First-principles data

NbTe2Se in Pm by TM (remark: doubtful: it includes the strain energy of another functional's geometry) -> formation energy referenced to the P21/m phases of NbTe3 and NbSe3 25.16 meV per atom